Within r²SCAN, neutral B on the P site (site 1 of 7) in Ga$_{4}$Al$_{2}$BP$_{7}$ in R3m (56-atom cell) is found to have a maximum change in position of a host atom of 0.207 angstrom. Within r²SCAN, Ba$_{2}$MgAl$_{2}$As$_{4}$ in P-1 is found to have a lattice constant a of 4.058 angstrom, a b-axis lattice constant of 7.593 angstrom and a c-axis length of 8.199 angstrom. A 2D sheet of Ge$_{3}$S$_{2}$I$_{2}$ in C2/m (2 layers) was studied in HSE06, where its ionization energy equals 5.49 eV. A neutral Se monovacancy (site 2 of 2) in Sc$_{4}$SiSe$_{3}$ in I4/mmm (32-atom cell, from the pure elements) was studied in PBEsol, where its formation enthalpy equals 3.97 eV. the (001) Fe$_{4}$PdNi$_{7}$ surface in P-1 (18.4 Å film) was studied in WC (remark: doubtful: it includes the strain energy of another functional's geometry), where its E$_{surf}$ equals 2.76 J m⁻². In substituting for Sn in barium metastannate in Imma (1 in 6) was studied in r²SCAN (remark: doubtful), where its substitution energy E$_{sub}$ equals 2.16 eV. Within PBEsol, a neutral O monovacancy (next to 1 In and 1 Ti) in Ba$_{3}$Ti$_{2}$InO$_{9}$ in P-3m1 (30-atom cell) is found to have a DOS near E$_{F}$ (about ±0.4 eV) of 0.000 states/eV per atom, a net spin magnetic moment per cell of 0.000 μB and a maximum local spin moment of 0.000 μB. Within MACE-MPA-0 (machine-learned potential), La substituting for Y in YMn2PN in Cmcm (1 in 6) is found to have a substitution energy E$_{sub}$ of 0.46 eV. Within PBEsol, the (110) NaSrAs surface in F-43m (7.6 Å film) is found to have an E$_{surf}$ of 0.57 J m⁻². A (001) film of VCuAl (about 8 Å thick, with Au for the outermost Cu) was studied in HISS, where its DOS near E$_{F}$ (about ±0.2 eV) equals 0.460 states/eV per atom. Within HSE06, the (010) HfTi$_{2}$N$_{2}$ surface in Immm (6.1 Å film) (remark: doubtful: it includes the strain energy of another functional's geometry) is found to have an E$_{surf}$ of 1.95 J m⁻². Na substituting for Si in C40 tantalum disilicide in P6$_{4}$22 (16.7% Na) was studied in rSCAN, where its DOS near E$_{F}$ (about ±0.4 eV) equals 0.433 states/eV per atom. Within PBEsol+SOC, the (0001) Pd$_{3}$Ni surface in P6$_{3}$/mmc (4.4 Å film) (remark: doubtful: it includes the strain energy of another functional's geometry) is found to have an E$_{surf}$ of 1.68 J m⁻². The (010) surface of Y3CoTe in P21/m (7.8 Å film) was studied in PBEsol, where its DOS near E$_{F}$ (about ±0.2 eV) equals 0.866 states/eV per atom. the K2 O4 Os1 Rb1 (100) surface in I-4m2 (d_slab = 6.3 Å) was studied in r²SCAN+rVV10, where its maximum local spin moment equals 0.396 μB. Within N12, the (101) Hf$_{5}$NbFe$_{4}$ surface in P4/mmm (6.1 Å film) is found to have a work function φ of 3.65 eV.